Calculated properties

GeSeS (I2_12_12_1, orthorhombic), temperature: 300, carriers: holes, doping: 19 / AMSET in r²SCAN with spin-orbit coupling / hole mobility at 300 K (AMSET) 17 cm² V⁻¹ s⁻¹ / p-type Seebeck coefficient S (10¹⁹ cm⁻³, 300 K, AMSET) 344 μV K⁻¹ / peak thermoelectric power factor (PF) for holes calculated with AMSET at 300 K 9.6 μW/(cm K²)